1. aluminum–silicon co-doped tetragonal HfO2 (P42/nmc), on 12.5% and 6.25% of cation sites respectively, with 3.12% of O sites vacant as compensation, stress-free, one quasi-random Hf26Al4Si2O62 cell: hybrid DFT (HSE06) (remark: not checked against measurements; the tetragonal cell is distorted, and is tetragonal only on average) calculated band gap Eg (counting any defect levels) 5.9 eV
2. tetragonal (P42/nmc) ZrO2 with Ti on 12.5% of the cation sites, clamped to the polar phase's (001) plane at +2% biaxial strain, in its own lowest orientation, one quasi-random Zr28Ti4O64 cell: DFT-LDA (remark: not checked against measurements; the tetragonal cell is distorted, and is tetragonal only on average) calculated band gap Eg (counting any defect levels) 3.4 eV
3. tetragonal (P42/nmc) phase of Hf0.5Zr0.5O2 doped with Sc on 6.25% of cation sites, with 1.56% of the O sites vacant for charge compensation, clamped to the polar phase's (111) plane at +2% biaxial strain, in its own lowest orientation, one quasi-random Hf15Zr15Sc2O63 cell: DFT (PBEsol) (remark: not checked against measurements; the tetragonal cell is distorted, and is tetragonal only on average) calculated band gap Eg (counting any defect levels) 4.0 eV
4. Mg-substituted wurtzite ZnO (16.7% cation-site substitution), (0001) film at -1% biaxial strain, one quasi-random Zn40Mg8O48 cell: HSE06 on r²SCAN+rVV10 geometries (remark: this method missed its lab check) calculated band gap Eg (counting any defect levels) 3.0 eV
5. Ba-doped monoclinic ZrO2 (P21/c) with Ba on 6.25% of cation sites and charge-compensating vacancies on 3.12% of O sites, clamped to the polar phase's (001) plane at 0% biaxial strain, in its own lowest orientation, one quasi-random Zr30Ba2O62 cell: HSE06 on r²SCAN+rVV10 geometries (remark: not checked against measurements) calculated band gap Eg (counting any defect levels) 5.3 eV
6. a 5-layer stack of H-MoTe2 in AbA BcB CaC AbA BcB stacking, sites lettered from the bottom, anions in capitals: rev-vdW-DF2 (remark: not checked against measurements) calculated band gap Eg 0.8 eV
7. tetragonal (P42/nmc) Hf0.5Zr0.5O2 with Si on 9.38% of the cation sites, stress-free, one quasi-random Zr15Hf14Si3O64 cell: HSE06 on r²SCAN+rVV10 geometries (remark: not checked against measurements; the tetragonal cell is distorted, and is tetragonal only on average) calculated band gap Eg (counting any defect levels) 5.9 eV
8. rutile TiO2 with 2 Al_Ti and 1 V_O per 8-f.u. cell, lowest arrangement found, (110) film strained 50% of the way to the lattice of RuO2, space group Cm: DFT (PBEsol) (remark: not checked against measurements) calculated band gap Eg 2.2 eV
9. polar orthorhombic (Pca21) ZrO2 with Si on 6.25% of the cation sites, clamped to the polar phase's (111) plane at 0% biaxial strain, in its own lowest orientation, one quasi-random Zr30Si2O64 cell: HSE06 on r²SCAN+rVV10 geometries (remark: not checked against measurements) calculated band gap Eg (counting any defect levels) 5.4 eV
10. polar orthorhombic (Pca21) ZrO2 with Ge on 6.25% of the cation sites, (001) film at -2% biaxial strain, one quasi-random Zr30Ge2O64 cell, uniform polarization reversal with oxygen crossing the cation planes, through Pbcm: HSE06 on r²SCAN+rVV10 geometries calculated band gap Eg (at the transition state) 5.3 eV
11. rock-salt MgO with 4 Be for Mg in 16 formula units, one quasi-random cell, (111) film clamped to the lattice of NbN, space group P1: DD-PBE0 on r²SCAN+rVV10 geometries (remark: not checked against measurements; the rock-salt cell is probably only metastable; the rock-salt cell is far from its ideal form; for one orientation of the dopants) calculated band gap Eg 6.9 eV
12. germanium-doped ZrO2, antipolar orthorhombic phase (Pbca), dopant concentration 18.8% of cation sites, stress-free, one quasi-random Zr26Ge6O64 cell: HSE06 on r²SCAN+rVV10 geometries (remark: not checked against measurements) calculated band gap Eg (counting any defect levels) 4.8 eV